| formula | symmetry | method | remark | electron effective mass [electron masses] |
|---|---|---|---|---|
| triclinic In2 O11 Si3 Sn1 | P1, triclinic | r²SCAN+D3(BJ) | - | 0.50 |
| orthorhombic Al2 Ga3 In1 P6 | C222, orthorhombic | r2SCAN | - | 0.37 |
| Ba2AlIn3O8 | P3 | TASK | - | 0.43 |
| orthorhombic Ge2 Si1 Sn3 | Imm2, orthorhombic | HSE06 | - | 0.02 |
| cubic Na2 O6 Os1 Sr1 | Fm3̄m, cubic | HSE06 | - | 0.78 |
| AgMgAsS4 | I-4 | PBEsol | - | 0.26 |
| monoclinic Li2 S2 Se2 Sn1 Zn1 | C2, monoclinic | r2SCAN | - | 0.24 |
| Mg2PbSnTe4 | Pmm2 | PBEsol | doubtful | 0.24 |
| In3Ga3Sb2As2P2 | Cm | HSE12 | - | 0.07 |
| Cd8SeTe7 | P-4m2 | r2SCAN | - | 0.09 |
| monoclinic As1 Rb1 S2 | Cc, monoclinic | PBEsol | - | 1.43 |
| monoclinic Ba1 Cd1 Sb2 Sr1 | Cm, monoclinic | PBEsol+D3(BJ) | - | 0.26 |
| orthorhombic ordered CaMgSn₀.₅Ge₀.₅ | Imma, orthorhombic | r2SCAN | doubtful: the gap is so narrow that the bands may be inverted | 0.43 |
| tetragonal Ag1 Ga1 Mg2 S4 | I4̄2m, tetragonal | vdW-DF3-opt2 | - | 0.21 |
| monoclinic ordered CuAl₀.₅Ga₀.₅Cl₄ | C2, monoclinic | PBEsol | - | 0.56 |
| orthorhombic Hg1 Mg1 S3 Zn1 | Imm2, orthorhombic | PBEsol+D3 | - | 0.14 |
| rhombohedral F6 Hg1 Pt1 | R3̄, rhombohedral | LDA+U | doubtful | 0.60 |
| trigonal Be1 Ca1 S1 Se1 | P3m1, trigonal | r2SCAN | - | 0.31 |
| SrVNO2 | Ima2 | mBEEF | - | 0.89 |
| ZnAt2 | P-3m1 | BEEF-vdW | - | 0.14 |
| Rb2PdSSe | Imm2 | r2SCAN | - | 0.73 |
| cubic Al1 O6 Pb2 Ta1 | Fm3̄m, cubic | HSE06 | - | 0.27 |
| MgZn3Se4 | Pmm2 | PBEsol+U | - | 0.13 |
| monoclinic ordered Ca₂SiSe₃.₅S₀.₅ | Pm, monoclinic | PBEsol | - | 0.51 |
| rhombohedral In2 Mg3 Se6 | R3, rhombohedral | r2SCAN | - | 0.21 |
| RbLi2As | R3m | r2SCAN | - | 0.20 |
| monoclinic Cl6 Lu1 Sb1 | C2, monoclinic | r²SCAN+D3(BJ) | - | 3.33 |
| orthorhombic Ge1 Mg2 N4 Pb1 | Pmn2₁, orthorhombic | r2SCAN | - | 0.16 |
| tetragonal Au1 Cu1 In2 Se4 | I4̄, tetragonal | HISS+SOC | - | 0.08 |
| LaYPd2O5 | Pm | WC | - | 1.26 |
| tetragonal Al4 As1 N1 P2 | P4̄m2, tetragonal | PBEsol | - | 0.19 |
| monoclinic S1 Sb3 Sc1 Te5 | Pm, monoclinic | r²SCAN+D3(BJ) | - | 0.32 |